DFT results

| Crystal | System | Theory | Sn-Cl distance (breaking bond) [Å] | Sn-Cl Mayer bond order (breaking bond) | H-I distance (breaking bond) [Å] | H-I Mayer bond order (breaking bond) | Sn-I distance (forming bond) [Å] | Sn-I Mayer bond order (forming bond) |
|---|---|---|---|---|---|---|---|---|
| transition state for conversion of SnCl₂ and HI into SnClI and HCl by homogeneous vapor-phase protonolysis | S = 0 pathway | ωB97X-D3(BJ) | 2.54 | 0.65 | 1.77 | 0.63 | 2.96 | 0.55 |